DFT results

According to DFT (r2SCAN), WTaAl2 (space group Cmmm) has a cell volume per atom of 15.9 Å³/atom.